We ran r2SCAN meta-GGA on YAuZn (space group Pnma) and found that its field gradient Vzz (Au) is 31.2 ×10²¹ V/m², its field gradient's asymmetry (Au) is 0.24, its quadrupole coupling size (Au) is 412 MHz and its highest NQR line (Au) is 208 MHz.